| Compound | Symmetry | Functional | Result |
|---|---|---|---|
| Pb2AsTaO6 | Amm2 | DFT-PBEsol | mass per unit volume 8.732 g cm⁻³; ⟨dNN⟩ 1.959 Å; cell parameter a 8.148 Å; unit cell dimension b 5.776 Å; cell length c 6.193 Å; avg. NN distance at the As site (6 neighbors) 2.158 Å |
| Ti2CaGeO6 | Fm-3m, cubic | DFT-PBEsol | mass per unit volume 4.456 g cm⁻³; ⟨dNN⟩ 2.080 Å; cell parameter a 7.684 Å; avg. NN distance at the Ge site (12 neighbors) 2.717 Å |
| Sc4HfZrSi2O14 | Cm | DFT (LDA) | mass per unit volume 4.396 g cm⁻³; ⟨dNN⟩ 1.812 Å; cell parameter a 10.97 Å; unit cell dimension b 8.484 Å; cell length c 6.491 Å; β angle of the conventional unit cell 114.1 ° |
| Ti2SrSnO6 | Amm2, orthorhombic | DFT-PBEsol | mass per unit volume 5.445 g cm⁻³; ⟨dNN⟩ 1.979 Å; cell parameter a 7.758 Å; unit cell dimension b 5.540 Å; cell length c 5.649 Å; avg. NN distance at the Sn site (12 neighbors) 2.812 Å |